{"formula": "Si3N4 (amorphous, surface F: 4.3 nm⁻², surface NH: 4.3 nm⁻²)", "case": "etch step (*N)2SiF2 + CF4(g) → (*N)SiF3 + *N(CF3) (CF4 breaking the Si-N back bond; once the site has reacted with 1 HF), at the Si atom initially bonded to two F (1.58, 1.58 Å) and two N (1.72, 1.74 Å), 1.72 Å bond cleaved, 1.16 nm² surface cell", "xc": "transition-state theory on HSE06-D3(BJ)//r2SCAN+rVV10", "remark": "r2SCAN+rVV10 missed its lab check on barriers; its edge-sharing tetrahedra may be unusually reactive; one patch of a glass that a learned potential made; one site of one small amorphous model; the surface is metastable, as it has a lower form", "log10 of the rate of crossing the barrier in s⁻¹ (from the gas at 1 Torr, per free site, 25 °C)": -62.0, "log10 of the rate of crossing the barrier in s⁻¹ (from the gas at 1 Torr, per free site, 250 °C)": -34.5, "log10 of the rate of crossing the barrier in s⁻¹ (from the gas at 1 Torr, per free site, 600 °C)": -19.7, "log10 of the rate constant of crossing the barrier in s⁻¹ (from the adsorbed state, 25 °C)": -55.5, "log10 of the rate constant of crossing the barrier in s⁻¹ (from the adsorbed state, 250 °C)": -26.8, "log10 of the rate constant of crossing the barrier in s⁻¹ (from the adsorbed state, 600 °C)": -11.4}